Simulation summary

Formula & Case & Functional & Remark & Result \\
\hline
α-cristobalite SiO2(101) with 4.9 single silanols per nm² & reaction O-VCl3* + H2O → O-VCl2(OH)* + HCl (co-reactant's ligand exchange; following O-H* + VCl4 → O-VCl3* + HCl; the grafted V is bonded to one O and one OH of the surface), 1.63 nm² cell & transition-state theory on RPBE//r2SCAN+rVV10 & r2SCAN+rVV10 missed its lab check on barriers & common logarithm of the barrier-crossing frequency per free site, in s⁻¹, from the gas at 1 Torr and 200 °C 2.3; common logarithm of the barrier-crossing frequency per free site, in s⁻¹, from the gas at 1 Torr and 300 °C 2.2; common logarithm of the barrier-crossing frequency per free site, in s⁻¹, from the gas at 1 Torr and 400 °C 2.1; log10 of the rate constant in s⁻¹ from the adsorbed state at 100 °C 5.6; log10 of the rate constant in s⁻¹ from the adsorbed state at 200 °C 7.0; log10 of the rate constant in s⁻¹ from the adsorbed state at 300 °C 7.9 \\
(2×1)-reconstructed Ge(100) surface with each dimer atom capped by a single H & etch step (*Ge)2(*GeH)Ge• + NF3(g) → (*Ge)2(*GeH)GeF + NF2(g) (the dangling bond taking F from NF3), 1.28 nm² cell & transition-state theory on rev-vdW-DF2//r2SCAN+rVV10 & r2SCAN+rVV10 missed its lab check on barriers; semilocal DFT tends to lower or remove radicals' barriers & log10 of the elementary-step rate per free surface site in s⁻¹ from the gas at p = 1 Torr and T = 25 °C 3.9; log10 of the elementary-step rate per free surface site in s⁻¹ from the gas at p = 1 Torr and T = 250 °C 3.6; log10 of the elementary-step rate per free surface site in s⁻¹ from the gas at p = 1 Torr and T = 600 °C 3.7 \\
fluorinated α-Al$_{2}$O$_{3}$ (0001) surface with an F coverage of 10.2 nm⁻² & ligand transfer F* + HI → I* + HF, which hands I to a top Al atom (originally bonded to 2 O and 2 F), 1.37 nm² cell & transition-state theory on RPBE//r2SCAN+rVV10 & r2SCAN+rVV10 missed its lab check on barriers; a lower path may exist; the starting site has a lower form & log10 of the gas-surface reaction rate per open site in s⁻¹ at 1 Torr and 150 °C, gas phase as the initial state -6.1; log10 of the gas-surface reaction rate per open site in s⁻¹ at 1 Torr and 250 °C, gas phase as the initial state -4.5; log10 of the gas-surface reaction rate per open site in s⁻¹ at 1 Torr and 350 °C, gas phase as the initial state -3.3 \\
Si(100)-(2×1), with one H on each dimer atom & reaction Si-H* + InCp → Si-In* + CpH (ligand exchange on a hydrogen-ended surface), 1.18 nm² cell & transition-state theory on r2SCAN+rVV10 & not checked against measurements & common logarithm of the reaction rate in s⁻¹ per open site under 1 Torr of reactant gas at 100 °C -9.8; common logarithm of the reaction rate in s⁻¹ per open site under 1 Torr of reactant gas at 200 °C -7.3; common logarithm of the reaction rate in s⁻¹ per open site under 1 Torr of reactant gas at 300 °C -5.6; common logarithm of the reaction rate in s⁻¹ per open site under 1 Torr of reactant gas at 400 °C -4.4; log10 of the rate constant (s⁻¹) for reaction from the adsorbed state at 100 °C -2.8; log10 of the rate constant (s⁻¹) for reaction from the adsorbed state at 200 °C 0.5 \\
bare GaAs (001) face with the α variant of the centered 4×4 reconstruction & reaction Sb(CH3)3(g) → Sb(CH3)2* + CH3* (dissociative adsorption; Sb(CH3)2 goes to the Ga atom and CH3 to the As atom) at the two atoms of one dimer (bare Ga and bare As), the dimer is the middle one of its block, 1.28 nm² cell & transition-state theory on r2SCAN+rVV10 & this method missed its lab check on barriers; a lower path may exist & common logarithm of the barrier-crossing frequency per free site, in s⁻¹, from the gas at 1 Torr and 400 °C -4.3; common logarithm of the barrier-crossing frequency per free site, in s⁻¹, from the gas at 1 Torr and 550 °C -2.8; common logarithm of the barrier-crossing frequency per free site, in s⁻¹, from the gas at 1 Torr and 700 °C -1.7; log10 of the rate constant in s⁻¹ from the adsorbed state at 400 °C -0.7; log10 of the rate constant in s⁻¹ from the adsorbed state at 550 °C 2.3; log10 of the rate constant in s⁻¹ from the adsorbed state at 700 °C 4.3 \\
unpassivated clean AlSb(110) surface & reaction AsH3(g) → AsH2* + H* (dissociative adsorption; AsH2 goes to the Al atom and H to the Sb atom) at two bonded surface atoms (bare Al and bare Sb), 1.61 nm² cell & transition-state theory on HSE06-D3(BJ)//r2SCAN+rVV10 & r2SCAN+rVV10 missed its lab check on barriers; a higher saddle may lie on the way & common logarithm of the barrier-crossing frequency per free site, in s⁻¹, from the gas at 1 Torr and 400 °C 1.8; common logarithm of the barrier-crossing frequency per free site, in s⁻¹, from the gas at 1 Torr and 550 °C 2.1; common logarithm of the barrier-crossing frequency per free site, in s⁻¹, from the gas at 1 Torr and 700 °C 2.2; log10 of the rate constant in s⁻¹ from the adsorbed state at 400 °C 4.9; log10 of the rate constant in s⁻¹ from the adsorbed state at 550 °C 6.3; log10 of the rate constant in s⁻¹ from the adsorbed state at 700 °C 7.3 \\
H-terminated InN(000$\bar{1}$) & reaction In(CH3)3(g) + H* → In(CH3)2* + CH4(g) (exchange with a surface group; the molecule's C atom bonds to the surface group's H atom, and the rest of the molecule stays on the surface) at a surface N atom, H on three top atoms in four, 1.30 nm² cell & transition-state theory on r2SCAN+rVV10 & not checked against measurements & common logarithm of the barrier-crossing frequency per free site, in s⁻¹, from the gas at 1 Torr and 400 °C 3.7; common logarithm of the barrier-crossing frequency per free site, in s⁻¹, from the gas at 1 Torr and 550 °C 3.2; common logarithm of the barrier-crossing frequency per free site, in s⁻¹, from the gas at 1 Torr and 700 °C 2.9; log10 of the rate constant in s⁻¹ from the adsorbed state at 400 °C 4.1; log10 of the rate constant in s⁻¹ from the adsorbed state at 550 °C 5.9; log10 of the rate constant in s⁻¹ from the adsorbed state at 700 °C 7.2 \\
NH$_{2}$/NH-terminated β-Si$_{3}$N$_{4}$(0001) (6.0 NH$_{2}$/nm², 6.0 NH/nm²) & etch step (*N)2SiF2 + CHF3(g) → (*N)SiF3 + *N(CHF2) (CHF3 breaking the Si-N back bond; once the site has reacted with 1 HF; the site also has a dative bond to *NH2), 1.50 nm² cell & transition-state theory on rev-vdW-DF2//r2SCAN+rVV10 & r2SCAN+rVV10 missed its lab check on barriers & log10 of the elementary-step rate per free surface site in s⁻¹ from the gas at p = 1 Torr and T = 25 °C -41.6; log10 of the elementary-step rate per free surface site in s⁻¹ from the gas at p = 1 Torr and T = 250 °C -23.4; log10 of the elementary-step rate per free surface site in s⁻¹ from the gas at p = 1 Torr and T = 600 °C -13.5; log10 of the rate constant in s⁻¹ for reaction from the adsorbed state at 25 °C -37.9; log10 of the rate constant in s⁻¹ for reaction from the adsorbed state at 250 °C -17.0; log10 of the rate constant in s⁻¹ for reaction from the adsorbed state at 600 °C -5.8 \\
GaN(0001):OH/H$_{2}$O (3:1 over the surface Ga atoms) & reaction O-H* + InMe3 → O-InMe2* + CH4 (first ligand exchange), 1.05 nm² cell & transition-state theory on HSE06-D3(BJ)//r2SCAN+rVV10 & r2SCAN+rVV10 missed its lab check on barriers; other bonds change too; the polar slab has an unscreened field & common logarithm of the barrier-crossing frequency per free site, in s⁻¹, from the gas at 1 Torr and 400 °C 4.4; log10 of the rate constant in s⁻¹ from the adsorbed state at 100 °C 9.4; log10 of the rate constant in s⁻¹ from the adsorbed state at 200 °C 10.2; log10 of the rate constant in s⁻¹ from the adsorbed state at 300 °C 10.6; log10 of the rate constant in s⁻¹ from the adsorbed state at 400 °C 11.0 \\
H-covered Ge(001)-2×1 & reaction SnCl2(g) + H* → SnHCl2* (insertion in a surface bond) at a surface Sn atom next to Ge, 2.56 nm² cell & transition-state theory on RPBE//r2SCAN+rVV10 & not checked against measurements & common logarithm of the barrier-crossing frequency per free site, in s⁻¹, from the gas at 1 Torr and 300 °C -9.1; common logarithm of the barrier-crossing frequency per free site, in s⁻¹, from the gas at 1 Torr and 400 °C -7.6; common logarithm of the barrier-crossing frequency per free site, in s⁻¹, from the gas at 1 Torr and 500 °C -6.4 \\
pristine (110) facet of GaP & reaction Bi(CH3)3(g) → Bi(CH3)2* + CH3* (dissociative adsorption; Bi(CH3)2 goes to the P atom and CH3 to the Ga atom) at two bonded surface atoms (bare Ga and bare P), 1.25 nm² cell & transition-state theory on HSE06-D3(BJ)//r2SCAN+rVV10 & r2SCAN+rVV10 missed its lab check on barriers & common logarithm of the reaction rate in s⁻¹ per open site under 1 Torr of reactant gas at 400 °C 0.7; common logarithm of the reaction rate in s⁻¹ per open site under 1 Torr of reactant gas at 550 °C 0.8; common logarithm of the reaction rate in s⁻¹ per open site under 1 Torr of reactant gas at 700 °C 0.8; log10 of the rate constant (s⁻¹) for reaction from the adsorbed state at 400 °C 3.5; log10 of the rate constant (s⁻¹) for reaction from the adsorbed state at 550 °C 5.1; log10 of the rate constant (s⁻¹) for reaction from the adsorbed state at 700 °C 6.2 \\
4H-SiC(0001), with one H on each top Si atom & etch step (*C)3Si• + CF4(g) → (*C)3SiF + CF3(g) (the dangling bond taking F from CF4), 0.98 nm² cell & transition-state theory on RPBE//r2SCAN+rVV10 & r2SCAN+rVV10 missed its lab check on barriers; on the hexagonally stacked one of this polytype's two terraces; semilocal DFT tends to lower or remove radicals' barriers & log10 of the elementary-step rate per free surface site in s⁻¹ from the gas at p = 1 Torr and T = 25 °C -15.3; log10 of the elementary-step rate per free surface site in s⁻¹ from the gas at p = 1 Torr and T = 250 °C -7.3; log10 of the elementary-step rate per free surface site in s⁻¹ from the gas at p = 1 Torr and T = 600 °C -2.8 \\